DFT results

the (110) Mn1 Se4 Y2 surface (space group Fd-3m) (top layer a half layer of YSe2, then YMnSe2) was studied in r2SCAN+rVV10, where its occupied surface-state level above the bulk VBM equals 0.93 eV and its average surface stress (fxx + fyy)/2 (positive in tension) equals 0.2 N/m.

the (010) Al4 Ba1 Se7 surface (space group Pc) (top layer Se (out of 3 Se), then Se) was studied in r2SCAN+rVV10, where its occupied surface-state level above the bulk VBM equals 0.49 eV, its unoccupied surface-state position below the conduction band edge equals 0.17 eV and its average surface stress (fxx + fyy)/2 (positive in tension) equals 0.4 N/m.

Within r2SCAN, the (100) surface of MgTa2N4 (space group Cmcm) (ending in 0.5 N (out of MgTa2N4) over MgTa2N3.5 (out of MgTa2N4) and MgTa2N4) is found to have an occupied surface-state level above the bulk VBM of 0.12 eV and an average surface stress (fxx + fyy)/2 (positive in tension) of -0.2 N/m.

the (101) C10H8Cl2N2OPb surface (space group C2) (top layer H, then H and HCl) was studied in r2SCAN+rVV10, where its occupied surface-state level above the bulk VBM equals 0.12 eV, its unoccupied surface-state position below the conduction band edge equals 0.13 eV and its average surface stress (fxx + fyy)/2 (positive in tension) equals 0.0 N/m.

Within r2SCAN+rVV10, the (10-1) Cl1 Er1 H2 O2 surface (space group P21/m) (top layer Cl (out of OCl), then Er, O (out of OCl) and H) (remark: 4f levels left out) is found to have an occupied surface-state level above the bulk VBM of 0.45 eV and an average surface stress (fxx + fyy)/2 (positive in tension) of 0.9 N/m.

the (100) orthorhombic BaF2 surface (top layer F, then F and 2 Ba) was studied in r2SCAN, where its occupied surface-state level above the bulk VBM equals 0.40 eV, its unoccupied surface-state position below the conduction band edge equals 0.73 eV and its average surface stress (fxx + fyy)/2 (positive in tension) equals 0.9 N/m.

the (110) Ni1 O4 Se1 surface (space group Cmcm) (top layer O, then Se and 2 O) was studied in r2SCAN+U, where its occupied surface-state level above the bulk VBM equals 0.83 eV and its average surface stress (fxx + fyy)/2 (positive in tension) equals 0.6 N/m.

Within r2SCAN, the (112) surface of SrCu2(BO3)2 (space group I4/mcm) (ending in O (out of 3 O) over B, 2 O, Cu, 2 O (out of 3 O) and Sr2Cu2B2O2) is found to have an occupied surface-state level above the bulk VBM of 0.27 eV, an unoccupied surface-state position below the conduction band edge of 0.73 eV and an average surface stress (fxx + fyy)/2 (positive in tension) of 0.2 N/m.

The (010) surface of orthorhombic Y2Mo3O12 (space group Pbcn) (ending in 2 O over 2 O, Mo and 2 Mo) was studied in r2SCAN, where its occupied surface-state level above the bulk VBM equals 2.10 eV and its average surface stress (fxx + fyy)/2 (positive in tension) equals 0.1 N/m.

The (100) surface of Ba2HfTe2S2 (space group I4/mmm) (ending in Ba2HfTe2S2 over Ba2HfTe2S2) was studied in r2SCAN+rVV10, where its occupied surface-state level above the bulk VBM equals 0.22 eV and its average surface stress (fxx + fyy)/2 (positive in tension) equals 0.9 N/m.

Within r2SCAN, the (010) orthorhombic BaTiO3 surface (top layer a half layer of O, then BaTiO) is found to have an occupied surface-state level above the bulk VBM of 0.11 eV and an average surface stress (fxx + fyy)/2 (positive in tension) of -0.1 N/m.

Within r2SCAN, the (100) Co1 P1 Se1 surface (space group Pbca) (top layer PSe, then Co) is found to have an occupied surface-state level above the bulk VBM of 0.13 eV, an unoccupied surface-state position below the conduction band edge of 0.21 eV and an average surface stress (fxx + fyy)/2 (positive in tension) of -0.3 N/m.

Within r2SCAN+rVV10, the (011) C12H10N2O4SZn surface (space group C2/c) (top layer H (out of CH3), then N (out of HNO), CH (out of C2H), C (out of C2H), H, HO (out of HNO), CH2 (out of CH3) and H) is found to have an occupied surface-state level above the bulk VBM of 1.14 eV, an unoccupied surface-state position below the conduction band edge of 0.72 eV and an average surface stress (fxx + fyy)/2 (positive in tension) of -0.1 N/m.

Within r2SCAN, the (11-2) surface of BaSi(PO4)2 (space group C2/m) (ending in O over O and 2 O) is found to have an occupied surface-state level above the bulk VBM of 0.52 eV, an unoccupied surface-state position below the conduction band edge of 0.45 eV and an average surface stress (fxx + fyy)/2 (positive in tension) of 1.4 N/m.

Within r2SCAN, the (101) tetragonal ZrO2 surface (top layer O, then O and 2 Zr) is found to have an occupied surface-state level above the bulk VBM of 0.21 eV and an average surface stress (fxx + fyy)/2 (positive in tension) of 3.8 N/m.

Within r2SCAN, the (101) K1 O3 surface (space group I4/mcm) (top layer O, then O and K2O2) is found to have an occupied surface-state level above the bulk VBM of 0.49 eV and an average surface stress (fxx + fyy)/2 (positive in tension) of 0.1 N/m.